Calculated properties

## amorphous SiO2 surface with an OH density of 4.1 nm⁻², reaction O-H* + MoO2Cl2 → O-MoO2Cl* + HCl at a full inhibitor layer of butanoic acid (bound by nPrCOOH + OH* → C4H7O2* + H2O; 3.4 per nm²), less one molecule per cell,, 1.45 nm² supercell, gas pressure 10 Pa
transition-state theory on HSE06-D3(BJ)//r2SCAN+rVV10 results
remark: not checked against measurements; one patch of a glass that a learned potential made; the slab has a lower form; with estimated vibrations
log10 of the site-normalised net rate (s⁻¹) at 250 °C, parallel reactions not considered: 2.1
log10 of the site-normalised net rate (s⁻¹) at 400 °C, parallel reactions not considered: 1.4
log10 of the site-normalised net rate (s⁻¹) at 550 °C, parallel reactions not considered: 1.0